{"formula": "tetragonal (P42/nmc) ZrO2 co-doped with Y on 3.12% and Sc on 3.12% of the cation sites, with compensating vacancies on 1.56% of the O sites", "case": "σ = 0, single SQS configuration, Zr30YScO63", "xc": "PBEsol", "remark": "not checked against measurements", "shortest edge of the pseudocubic cell [Å]": 5.076, "middle edge of the pseudocubic cell [Å]": 5.076, "longest edge of the pseudocubic cell [Å]": 5.162}